Calculated properties

Ti2Al intermetallic in P6_3/mmc / hybrid DFT (HSE06) / density of states within about 0.2 eV of the Fermi level 0.713 states/eV per atom
Mg3RhGa2 intermetallic in Immm, +2% strain applied along the [100] axis / mTASK / density of states within about 0.2 eV of the Fermi level 0.396 states/eV per atom
D022 VAl3 in I4/mmm, +1.6% uniaxial strain along [100] / DFT (PBEsol) / density of states within about 0.2 eV of the Fermi level 0.255 states/eV per atom / mean Fermi velocity 1.993 10⁵ m/s / energy relative to the unstrained cell 2.202 meV/atom / uniaxial stress, positive in tension 3.045 GPa
Sr2IrRuFe2Ge4 in C222 / hybrid DFT (HSE06) / density of states within about 0.2 eV of the Fermi level 0.337 states/eV per atom / spin polarisation near the Fermi level 25.15 % / largest spin moment on one atom 3.203 μB
TaNbV3 intermetallic in Cm, pressurized to 12 GPa / r²SCAN+SOC / density of states within about 0.2 eV of the Fermi level 1.373 states/eV per atom
RuPb2 intermetallic in I4/mcm, pressurized to 6 GPa / DFT (PBEsol) / density of states within about 0.2 eV of the Fermi level 0.821 states/eV per atom
Nb2MoPt intermetallic in Fm-3m / AM05 / density of states within about 0.2 eV of the Fermi level 1.224 states/eV per atom / mean Fermi velocity 3.490 10⁵ m/s
ZrZnAg intermetallic in P4/nmm / DFT (r2SCAN) / density of states within about 0.2 eV of the Fermi level 0.592 states/eV per atom / Drude plasma energy (mean over directions) 4.595 eV / Drude plasma energy (in the basal plane) 4.647 eV / Drude plasma energy (along c) 4.488 eV / resistivity times mean free path, ρλ (mean over directions) 11.98 10⁻¹⁶ Ω m² / resistivity times mean free path, ρλ (in the basal plane) 11.47 10⁻¹⁶ Ω m²
YZrIr2Al in I-4m2, +1.2% uniaxial strain along [001] / mBEEF / density of states within about 0.2 eV of the Fermi level 0.700 states/eV per atom / energy relative to the unstrained cell 1.364 meV/atom / uniaxial stress, positive in tension 1.745 GPa
Hf4CO3 in P4/mmm, keeping the Hf4CN3 lattice / LAK / density of states within about 0.2 eV of the Fermi level 0.393 states/eV per atom
MnCoTe in F-43m / DFT (r2SCAN) / density of states within about 0.2 eV of the Fermi level 0.423 states/eV per atom / mean Fermi velocity 4.702 10⁵ m/s / spin polarisation near the Fermi level 97.36 % / largest spin moment on one atom 3.853 μB
BiGeTe2 in R-3m / optB86b-vdW / density of states within about 0.2 eV of the Fermi level 0.533 states/eV per atom / mean Fermi velocity 9.232 10⁵ m/s
Sc3PdAl3Si2 (scandium palladium aluminum silicide) in P-62m / DFT (r2SCAN) / density of states within about 0.2 eV of the Fermi level 0.379 states/eV per atom
LaCuAgGe2 in I-4m2 / WC / density of states within about 0.2 eV of the Fermi level 0.267 states/eV per atom
Ti2TaAl5 intermetallic in Pmm2 / rev-vdW-DF2 / density of states within about 0.2 eV of the Fermi level 0.477 states/eV per atom
Ti3VCN3 in Pmm2 / LAK / density of states within about 0.2 eV of the Fermi level 0.424 states/eV per atom